Compound	Symmetry	Functional	E_f [eV per atom]
CuPSe	Pmn21	r2SCAN-L	-0.03